an isolated pair of neutral In and Pb atoms (lowest electronic state found, head-on collision, by centre-of-mass energy) was studied in scalar-relativistic MP2 (remark: not checked against measurements; lacks spin-orbit coupling, which matters here), where its distance of closest approach (at 1 eV) equals 2.153 Å, its distance of closest approach (at 3 eV) equals 2.029 Å, its distance of closest approach (at 10 eV) equals 1.802 Å, its distance of closest approach (at 30 eV) equals 1.560 Å and its distance of closest approach (at 100 eV) equals 1.285 Å.
Within scalar-relativistic CCSD(T), the H–Na pair (neutral atoms, isolated) (lowest state identified, atoms colliding head-on, vs. initial relative kinetic energy) (remark: not checked against measurements) is found to have a distance of closest approach (at 1000 eV) of 0.0943 Å.
Within scalar-relativistic ωB97M-V, the Li–V pair (neutral atoms, isolated) (lowest state identified, atoms colliding head-on, vs. initial relative kinetic energy) (remark: not checked against measurements) is found to have a distance of closest approach (at 1 eV) of 1.668 Å, a distance of closest approach (at 3 eV) of 1.456 Å, a distance of closest approach (at 10 eV) of 1.122 Å, a distance of closest approach (at 30 eV) of 0.876 Å, a distance of closest approach (at 100 eV) of 0.621 Å and a distance of closest approach (at 300 eV) of 0.4174 Å.
the Sr–W pair (neutral atoms, isolated) (lowest state identified, atoms colliding head-on, vs. initial relative kinetic energy) was studied in scalar-relativistic ωB97M-V (remark: not checked against measurements; lacks spin-orbit coupling, which matters here), where its distance of closest approach (at 1 eV) equals 2.289 Å, its distance of closest approach (at 3 eV) equals 2.016 Å, its distance of closest approach (at 10 eV) equals 1.713 Å, its distance of closest approach (at 30 eV) equals 1.468 Å and its distance of closest approach (at 100 eV) equals 1.186 Å.
an isolated pair of neutral Ti and Bi atoms (lowest electronic state found, head-on collision, by centre-of-mass energy) was studied in scalar-relativistic Hartree-Fock (remark: not checked against measurements), where its distance of closest approach (at 300 eV) equals 0.908 Å, its distance of closest approach (at 1000 eV) equals 0.656 Å and its distance of closest approach (at 3000 eV) equals 0.4665 Å.
Within scalar-relativistic r²SCAN, an isolated system of two neutral cesium atoms (lowest state identified, atoms colliding head-on, vs. initial relative kinetic energy) (remark: not checked against measurements) is found to have a distance of closest approach (at 1 eV) of 3.005 Å, a distance of closest approach (at 3 eV) of 2.589 Å, a distance of closest approach (at 10 eV) of 2.169 Å, a distance of closest approach (at 30 eV) of 1.798 Å, a distance of closest approach (at 100 eV) of 1.392 Å and a distance of closest approach (at 300 eV) of 1.051 Å.
Within scalar-relativistic CCSD(T), an isolated pair of neutral Na and Bi atoms (lowest electronic state found, head-on collision, by centre-of-mass energy) (remark: not checked against measurements; lacks spin-orbit coupling, which matters here) is found to have a distance of closest approach (at 1 eV) of 2.183 Å, a distance of closest approach (at 3 eV) of 1.988 Å, a distance of closest approach (at 10 eV) of 1.649 Å, a distance of closest approach (at 30 eV) of 1.339 Å and a distance of closest approach (at 100 eV) of 1.046 Å.
Within scalar-relativistic Hartree-Fock, an isolated pair of neutral Ta and Os atoms (lowest electronic state found, head-on collision, by centre-of-mass energy) (remark: not checked against measurements) is found to have a distance of closest approach (at 300 eV) of 0.981 Å, a distance of closest approach (at 1000 eV) of 0.759 Å and a distance of closest approach (at 3000 eV) of 0.578 Å.
the B–N pair (neutral atoms, isolated) (lowest state identified, atoms colliding head-on, vs. initial relative kinetic energy) was studied in scalar-relativistic ωB97M-V (remark: not checked against measurements), where its distance of closest approach (at 1000 eV) equals 0.1889 Å and its distance of closest approach (at 3000 eV) equals 0.0970 Å.
Within scalar-relativistic Hartree-Fock, an isolated pair of neutral Pd and Hg atoms (lowest electronic state found, head-on collision, by centre-of-mass energy) (remark: not checked against measurements) is found to have a distance of closest approach (at 1000 eV) of 0.750 Å and a distance of closest approach (at 3000 eV) of 0.552 Å.
the Na–Au pair (neutral atoms, isolated) (lowest state identified, atoms colliding head-on, vs. initial relative kinetic energy) was studied in scalar-relativistic CCSD(T) (remark: not checked against measurements), where its distance of closest approach (at 1 eV) equals 1.831 Å, its distance of closest approach (at 3 eV) equals 1.724 Å, its distance of closest approach (at 10 eV) equals 1.522 Å, its distance of closest approach (at 100 eV) equals 1.016 Å, its distance of closest approach (at 300 eV) equals 0.772 Å and its distance of closest approach (at 1000 eV) equals 0.544 Å.
Within scalar-relativistic PBE0, the Si–Ge pair (neutral atoms, isolated) (lowest state identified, atoms colliding head-on, vs. initial relative kinetic energy) (remark: not checked against measurements) is found to have a distance of closest approach (at 1000 eV) of 0.4793 Å and a distance of closest approach (at 3000 eV) of 0.3183 Å.
Within scalar-relativistic CCSD(T), an isolated pair of neutral Li and Se atoms (lowest electronic state found, head-on collision, by centre-of-mass energy) (remark: not checked against measurements) is found to have a distance of closest approach (at 1000 eV) of 0.2793 Å and a distance of closest approach (at 3000 eV) of 0.1656 Å.
Within scalar-relativistic r²SCAN, an isolated pair of neutral Li and Cs atoms (lowest electronic state found, head-on collision, by centre-of-mass energy) (remark: not checked against measurements) is found to have a distance of closest approach (at 1 eV) of 2.358 Å, a distance of closest approach (at 3 eV) of 1.908 Å, a distance of closest approach (at 10 eV) of 1.495 Å, a distance of closest approach (at 30 eV) of 1.149 Å, a distance of closest approach (at 100 eV) of 0.801 Å and a distance of closest approach (at 300 eV) of 0.558 Å.
the B–Na pair (neutral atoms, isolated) (lowest state identified, atoms colliding head-on, vs. initial relative kinetic energy) was studied in scalar-relativistic PBE0 (remark: not checked against measurements), where its distance of closest approach (at 1 eV) equals 1.726 Å, its distance of closest approach (at 3 eV) equals 1.504 Å, its distance of closest approach (at 10 eV) equals 1.156 Å, its distance of closest approach (at 30 eV) equals 0.850 Å, its distance of closest approach (at 100 eV) equals 0.602 Å and its distance of closest approach (at 300 eV) equals 0.4159 Å.
the Co–Se pair (neutral atoms, isolated) (lowest state identified, atoms colliding head-on, vs. initial relative kinetic energy) was studied in scalar-relativistic MP2 (remark: not checked against measurements), where its distance of closest approach (at 3 eV) equals 1.581 Å, its distance of closest approach (at 10 eV) equals 1.427 Å and its distance of closest approach (at 30 eV) equals 1.232 Å.
the P–Os pair (neutral atoms, isolated) (lowest state identified, atoms colliding head-on, vs. initial relative kinetic energy) was studied in scalar-relativistic CCSD(T) (remark: not checked against measurements; lacks spin-orbit coupling, which matters here), where its distance of closest approach (at 1 eV) equals 1.628 Å, its distance of closest approach (at 3 eV) equals 1.576 Å, its distance of closest approach (at 10 eV) equals 1.459 Å, its distance of closest approach (at 30 eV) equals 1.284 Å, its distance of closest approach (at 100 eV) equals 1.040 Å and its distance of closest approach (at 300 eV) equals 0.812 Å.
Within scalar-relativistic Hartree-Fock, the Cl–Zn pair (neutral atoms, isolated) (lowest state identified, atoms colliding head-on, vs. initial relative kinetic energy) (remark: not checked against measurements) is found to have a distance of closest approach (at 1 eV) of 1.699 Å, a distance of closest approach (at 3 eV) of 1.609 Å, a distance of closest approach (at 10 eV) of 1.431 Å, a distance of closest approach (at 30 eV) of 1.206 Å, a distance of closest approach (at 100 eV) of 0.924 Å and a distance of closest approach (at 300 eV) of 0.701 Å.
the H–P pair (neutral atoms, isolated) (lowest state identified, atoms colliding head-on, vs. initial relative kinetic energy) was studied in scalar-relativistic ωB97M-V (remark: not checked against measurements), where its distance of closest approach (at 1 eV) equals 0.986 Å, its distance of closest approach (at 3 eV) equals 0.927 Å, its distance of closest approach (at 10 eV) equals 0.799 Å, its distance of closest approach (at 30 eV) equals 0.626 Å, its distance of closest approach (at 100 eV) equals 0.401 Å and its distance of closest approach (at 300 eV) equals 0.228 Å.
the Si–Tc pair (neutral atoms, isolated) (lowest state identified, atoms colliding head-on, vs. initial relative kinetic energy) was studied in scalar-relativistic CCSD(T) (remark: not checked against measurements), where its distance of closest approach (at 1 eV) equals 1.676 Å, its distance of closest approach (at 3 eV) equals 1.609 Å, its distance of closest approach (at 10 eV) equals 1.460 Å, its distance of closest approach (at 30 eV) equals 1.256 Å, its distance of closest approach (at 100 eV) equals 1.002 Å and its distance of closest approach (at 300 eV) equals 0.762 Å.
an isolated pair of neutral Se and Ir atoms (lowest electronic state found, head-on collision, by centre-of-mass energy) was studied in scalar-relativistic PBE0 (remark: not checked against measurements), where its distance of closest approach (at 300 eV) equals 0.921 Å, its distance of closest approach (at 1000 eV) equals 0.682 Å and its distance of closest approach (at 3000 eV) equals 0.505 Å.
Within scalar-relativistic PBE0, the Zn–In pair (neutral atoms, isolated) (lowest state identified, atoms colliding head-on, vs. initial relative kinetic energy) (remark: not checked against measurements) is found to have a distance of closest approach (at 1000 eV) of 0.627 Å and a distance of closest approach (at 3000 eV) of 0.4534 Å.
Within scalar-relativistic MP2, an isolated pair of neutral Al and Tc atoms (lowest electronic state found, head-on collision, by centre-of-mass energy) (remark: not checked against measurements; less sure, as one determinant describes the pair poorly) is found to have a distance of closest approach (at 10 eV) of 1.487 Å.
Within scalar-relativistic MP2, an isolated pair of neutral O and Se atoms (lowest electronic state found, head-on collision, by centre-of-mass energy) (remark: not checked against measurements) is found to have a distance of closest approach (at 1000 eV) of 0.4091 Å and a distance of closest approach (at 3000 eV) of 0.2637 Å.